Calculated properties

compound  system  method  Einstein wavenumber ν̃_E in the stiffest direction with the remaining atoms held fixed [cm^-1]
monoclinic HfO2  sodium on the hafnium site, charge -3, C1 symmetry, atom: the defect's Na, with 7 O as neighbours  PBEsol at r2SCAN's lattice  284